B at the Σ3 (111) symmetric tilt boundary about [1-10] in bcc W, interstitial, 1.44 solute atoms per nm²
functional: r²SCAN
shortest B-W distance: 2.20 Å
Bader charge of the B solute: -1.06 e
expansion normal to the boundary, relative to the clean one: 0.05 Å